First-principles data

rVV10 run on TiSn3S2Se6 [P3m1], Sc substituting for Ti, 1 in 4 (remark: doubtful) finished: substitution energy = -1.07 eV
PET-OMAD-S (machine-learned potential) run on Ta2Si [I4/mcm], Mo substituting for Ta, 1 in 16 finished: substitution energy = 0.35 eV
r2SCAN meta-GGA run on D022 vanadium trialuminide, Pt substitutional on Al (Pt_Al) (site 1 of 2), 1-in-27 replacement finished: substitution energy = -0.07 eV
HSE06 hybrid DFT run on La3Co3Sb [P6_3/m], Pb substitutional on Sb (Pb_Sb), 1-in-4 replacement (remark: doubtful: the cells may be in different spin or electronic states, so their differences needn't come from the stated change) finished: substitution energy = 0.98 eV
HSE06 hybrid DFT run on LiScPdSn [F-43m], Ga substitutional on Sn (Ga_Sn), 1-in-8 replacement (remark: doubtful: it includes the strain energy of another functional's geometry) finished: substitution energy = 0.59 eV
GGA-PBEsol run on corundum-type Ti2O3 [R-3c], Al substituting for Ti, 1 in 16 finished: substitution energy = 0.46 eV
r2SCAN meta-GGA run on Ga7Te10 [R32], Al substitutional on Ga (Al_Ga) (site 1 of 3), 1-in-14 replacement finished: substitution energy = -0.12 eV
DFT-LDA run on Cu3Ge [P63/mmc], Li substituting for Cu, 1 in 18 (remark: doubtful: it includes the strain energy of another functional's geometry) finished: substitution energy = -0.64 eV
HSE06+D3(BJ) run on HfTa2Pt2S10 [P-1], As substitutional on S (As_S) (next to 1 Hf and 2 Ta), 1-in-20 replacement finished: substitution energy = 1.86 eV
PET-OMat-S (machine-learned potential) run on ordered Ga0.5Al0.5Bi [R3m], Sb substitutional on Bi (Sb_Bi) (next to 3 Al and 1 Ga), 1-in-14 replacement finished: substitution energy = -0.44 eV
vdW-DF-cx run on TiMn2Al [Fm-3m], In substituting for Al, 1 in 8 (remark: doubtful: it includes the strain energy of another functional's geometry) finished: substitution energy = 1.35 eV
PET-OMat-S (machine-learned potential) run on Cu7Zn [Fm-3m], Ga substitutional on Zn (Ga_Zn), 1-in-4 replacement finished: substitution energy = -0.16 eV
optB88-vdW run on Ruddlesden-Popper Ba2ZrO4 [I4/mmm], Sc substituting for Ba, 1 in 10 (remark: doubtful: it includes the strain energy of another functional's geometry) finished: substitution energy = 2.02 eV
MACE-MPA-0 (machine-learned potential) run on Ag3CuAl3 [I4mm], Li substituting for Ag (next to 4 Ag, 5 Al and 4 Cu), 1 in 15 finished: substitution energy = -0.53 eV
GGA-PBEsol run on AgZn2GaO4 [I-42m], Co substituting for Ag, 1 in 4 finished: substitution energy = 0.27 eV
PET-OMat-S (machine-learned potential) run on sphalerite (zinc sulfide), W substitutional on Zn (W_Zn), 1-in-16 replacement finished: substitution energy = 4.37 eV